DFT results

[PBE0-D3(BJ)//ωB97X-D3(BJ)] reactant-side complex (gas-phase insertion, ScBr3 + SiF2 → Sc(SiBrF2)Br2), multiplicity: singlet (remark: not checked against measurements): enthalpy at 298 K relative to the separated reactants = -113.1 kJ/mol
[PW6B95-D3(BJ)//ωB97X-D3(BJ)] reactant complex of the gas-phase reaction MoH2Cp2 + SiF(OSiH3)3 → MoH2CpF + Si(OSiH3)3(cyclo[CHCHCHCHCH]), singlet; second reactant: a molecular model of a fluoride; surface modeled: silica (remark: not checked against measurements): enthalpy at 298 K relative to the separated reactants = -39.4 kJ/mol
[PW6B95-D3(BJ)//ωB97X-D3(BJ)] reactant complex of the gas-phase abstraction Ti(N(CH3)2)2Cl2 + SiH3 → Ti(N(CH3)2)2Cl + SiH3Cl, doublet state (remark: not checked against measurements): enthalpy at 298 K relative to the separated reactants = -23.9 kJ/mol
[PBE0-D3(BJ)//ωB97X-D3(BJ)] reactant complex of the gas-phase insertion Ti(CH3)2Cp2 + SiH2 → Ti(SiH2CH3)(CH3)Cp2, multiplicity: singlet (remark: not checked against measurements): enthalpy at 298 K relative to the separated reactants = -72.8 kJ/mol
[ωB97M-V//ωB97X-D3(BJ)] reactant complex of the gas-phase abstraction Sc(MeCp)3 + OH → Sc(cyclo[C(CH2)CHCHCHCH])(MeCp)2 + H2O, doublet state (remark: not checked against measurements): enthalpy at 298 K relative to the separated reactants = -242.0 kJ/mol
[r2SCAN-D4//ωB97X-D3(BJ)] product complex of the gas-phase protolysis Mo((CH3)3CN)2(N(CH3)2)2 + HCOOH → Mo((CH3)3CN)2(N(CH3)2)(HCOO) + HN(CH3)2, multiplicity: singlet (remark: not checked against measurements): enthalpy at 298 K relative to the separated reactants = -100.6 kJ/mol
[PW6B95-D3(BJ)//ωB97X-D3(BJ)] the reactant complex of the gas-phase abstraction Zn(C2H5)2 + NH2 → Zn(C2H4)(C2H5) + NH3, doublet (remark: not checked against measurements): enthalpy at 298 K relative to the separated reactants = -96.0 kJ/mol
[PW6B95-D3(BJ)//ωB97X-D3(BJ)] the reactant complex of the gas-phase ligand exchange Al(CH3)2Cl + SiH(CH3)3 → AlH(CH3)2 + SiCl(CH3)3, singlet (remark: not checked against measurements): enthalpy at 298 K relative to the separated reactants = -41.7 kJ/mol
[PBE0-D3(BJ)//ωB97X-D3(BJ)] product complex of the vapor-phase ligand redistribution WO2Cl2 + SiH(CH3)3 → WH(O)2Cl + SiCl(CH3)3, multiplicity: singlet (remark: not checked against measurements): enthalpy at 298 K relative to the separated reactants = -13.6 kJ/mol
[ωB97M-V//ωB97X-D3(BJ)] the product complex of the gas-phase silylation Rh(CH2CHCH2)3 + Si2Cl6 → Rh(CH2CHCH2)2(SiCl3) + SiCl3CH2CHCH2, singlet (remark: not checked against measurements): enthalpy at 298 K relative to the separated reactants = -157.6 kJ/mol
[r2SCAN-D4//ωB97X-D3(BJ)] reactant complex of the gas-phase ligand exchange TaH3Cp2 + Al(CH3)3 → TaH2(CH3)Cp2 + AlH(CH3)2, multiplicity: singlet (remark: not checked against measurements): enthalpy at 298 K relative to the separated reactants = -69.8 kJ/mol
[r2SCAN-D4//ωB97X-D3(BJ)] the reactant complex of the gas-phase ligand exchange TiHF3 + BH3 → TiH2F2 + BH2F, singlet (remark: not checked against measurements): enthalpy at 298 K relative to the separated reactants = -194.2 kJ/mol
[PW6B95-D3(BJ)//ωB97X-D3(BJ)] intermediate of the gas-phase reaction Si(OCH3)3(CH2CH2CH3) + cyclo[NHSiH2NHSiH2] → Si(OCH3)2(CH2CH2CH3)(NHSiH2NHSiH2OCH3), singlet, with both the old and the new bonds; second reactant: a molecular model of a silazane ring of two Si; surface modeled: silicon nitride (remark: not checked against measurements; a structure keeps a stray imaginary mode): enthalpy at 298 K relative to the separated reactants = 5.0 kJ/mol
[PBE0-D3(BJ)//ωB97X-D3(BJ)] the reactant complex of the gas-phase ligand exchange BH(CH3)2 + BH3 → BH2CH3 + BH2CH3, singlet (remark: not checked against measurements): enthalpy at 298 K relative to the separated reactants = -158.8 kJ/mol
[PBE0-D3(BJ)//ωB97X-D3(BJ)] reactant complex of the gas-phase ligand exchange Hf(N(CH3)2)4 + SiH2Cl2 → Hf(N(CH3)2)3Cl + SiH2ClN(CH3)2, multiplicity: singlet (remark: not checked against measurements): enthalpy at 298 K relative to the separated reactants = -43.4 kJ/mol
[PBE0-D3(BJ)//ωB97X-D3(BJ)] product complex of the vapor-phase ligand redistribution WCl5 + Al(C2H5)3 → W(C2H5)Cl4 + Al(C2H5)2Cl, doublet state (remark: not checked against measurements; strong spin-orbit coupling is left out): enthalpy at 298 K relative to the separated reactants = -172.3 kJ/mol
[ωB97M-V//ωB97X-D3(BJ) (ωB97X-V for some structures)] pre-reaction complex of the gas-phase oxidative addition Ru(C6H6) + SiHCl3 → RuH(SiCl3)(C6H6), triplet state (remark: not checked against measurements): enthalpy at 298 K relative to the separated reactants = -15.8 kJ/mol
[r2SCAN-D4//ωB97X-D3(BJ)] intermediate in the gas-phase ligand-exchange reaction Ti(CH3)2Br2 + Al(CH3)3 → Ti(CH3)3Br + Al(CH3)2Br, singlet state, after bond formation but before bond cleavage (remark: not checked against measurements): enthalpy at 298 K relative to the separated reactants = -23.9 kJ/mol
[PW6B95-D3(BJ)//ωB97X-D3(BJ)] product complex of the gas-phase silylation Ni(Me-amd)2 + SiH4 → Ni(Me-amd)(SiH3) + HMe-amd, singlet; HMe-amd: N,N'-dimethylacetamidine, Me-amd: N,N'-dimethylacetamidinate (remark: not checked against measurements): enthalpy at 298 K relative to the separated reactants = -35.4 kJ/mol
[PW6B95-D3(BJ)//ωB97X-D3(BJ)] product complex of the vapor-phase ligand redistribution Al(CH3)2Cl + SnCl4 → Al(CH3)Cl2 + Sn(CH3)Cl3, multiplicity: singlet (remark: not checked against measurements): enthalpy at 298 K relative to the separated reactants = -152.2 kJ/mol
[PW6B95-D3(BJ)//ωB97X-D3(BJ)] intermediate of the gas-phase ligand exchange Ru(CH3)Cp(CO)2 + Al(CH3)3 → Ru(CH3)2(CO)2 + Al(CH3)2Cp, singlet state, after bond formation but before bond cleavage (remark: not checked against measurements): enthalpy at 298 K relative to the separated reactants = 37.5 kJ/mol
[PBE0-D3(BJ)//ωB97X-D3(BJ)] intermediate of the gas-phase reaction Ru(C2H5)Cp(CO)2 + Si(OH)3(Si(OH)3) → Ru(Si(OH)3)(C2H5)(CO)2 + Si(OH)3(cyclo[CHCHCHCHCH]), singlet, whose only reacting bonds are the old Ru-C and the new Ru-Si; second reactant: a molecular model of an oxygen vacancy, which is an Si-Si bond; surface modeled: silica (remark: not checked against measurements): enthalpy at 298 K relative to the separated reactants = 103.9 kJ/mol
[ωB97M-V//ωB97X-D3(BJ)] reactant complex of the gas-phase oxidative addition Cu(acac) + HI → CuH(acac)I, singlet; acac: acetylacetonate (remark: not checked against measurements): enthalpy at 298 K relative to the separated reactants = -64.0 kJ/mol
[PW6B95-D3(BJ)//ωB97X-D3(BJ)] reactant adduct in the vapor-phase protolysis step Al(CH3O)Cl2 + CH3OH → Al(CH3O)2Cl + HCl, multiplicity: singlet (remark: not checked against measurements): enthalpy at 298 K relative to the separated reactants = -117.6 kJ/mol